DFT results

In3As2Sb [Imm2] by DFT (PBEsol) -> lattice parameter a 4.412 Å, b lattice parameter 13.23 Å, c lattice constant 6.223 Å, D_calc 5.635 g/cm³, ⟨dNN⟩ 2.665 Å